Simulation summary

Q: What does ωB97X-D3(BJ) give for the reactant complex of the gas-phase reaction HfCp2Cl2 + HOSiH2OSiH2OH → Hf(OSiH2OSiH2OH)CpCl2 + CpH (singlet; path: direct proton transfer from the second OH; second reactant: a molecular model of a pair of neighbouring silanols; surface modeled: silica)?
A: The MBO of the H–C bond that forms in the reaction is 0.00, the H–O distance (bond formed in the reaction) is 3.88 Å and the MBO of the H–O bond that forms in the reaction is 0.00.